Formula; Space group; Functional; Shear modulus (Hill average) [GPa]; Young's modulus (Hill average) [GPa]; Elastic constant C11 [GPa]; Elastic constant C12 [GPa]; Elastic constant C44 [GPa]; Poisson's ratio (Hill average)
La-Y-In-Zn compound LaYInZn; F-43m; PET-OMat-S (machine-learned potential); 24.04; 62.31; 67.19; 42.83; 37.79; 0.296